monoclinic BaAuSi$_2$P$_3$ (P2$_1$/m); AM05; atomic volume: 23 A^3/atom
tetragonal Sb$_2$CrO$_2$Se$_3$ (I4/mmm); HISS; atomic volume: 18 A^3/atom